Simulation summary

Compound & Symmetry & Case & Functional & Remark & Result \\
\hline
Cs$_3$Ag$_2$F$_6$ & #139 & - & r2SCAN+rVV10 & - & shear modulus 16 GPa; Young's modulus 43 GPa \\
CrSI & #59 & - & r²SCAN & the magnetic order is undecided & net magnetic moment 1.00 μB/atom \\
La$_2$B$_4$O$_9$ & #2 & - & HSE06 & without LO-TO splitting & highest zone-center phonon frequency 1369 cm-1 \\
spinel Y$_2$CdSe$_4$ & - & - & r2SCAN+rVV10 & - & shear modulus 19 GPa; Young's modulus 51 GPa \\
wurtz-stannite Cu$_2$HgSiS$_4$ & - & - & a search for surface states (r2SCAN+rVV10) & may differ on a face or cut of like energy & theoretical reach of empty surface states into the gap 0.00 eV; theoretical reach of filled surface states into the gap 0.00 eV; theoretical part of the gap that surface states fill 0.00 eV \\
MnFeSiO$_5$ & #58 & - & r2SCAN+U & - & density 3.68 g/cm³; energy above competing phases 8 meV/atom \\
wakefieldite (yttrium orthovanadate) & - & permittivity: HSE06 & an optimally tuned hybrid (PBE-based, from HSE06's permittivity) & - & tuned share of exact exchange at short range 22.7 %; spread of the Wannier function that it's tuned on 1.11 Å² \\
CaPtZn & #74 & - & r2SCAN+rVV10 & - & volume 18.2 Å³/atom \\
PtAu$_5$(11$\bar{2}$) surface & #12 & - & r²SCAN & - & surface energy 0.97 J/m2 \\
KZnSb & #194 & - & r2SCAN+rVV10 & - & energy of the cheapest swap of two unlike atoms 2.20 eV \\
Rb$_4$OsO$_4$ & #12 & - & r²SCAN & - & net magnetic moment 0.00 μB/atom \\
CaSb$_2$H$_2$F$_{14}$ & #14 & - & HSE06 & - & theoretical band gap 7.53 eV \\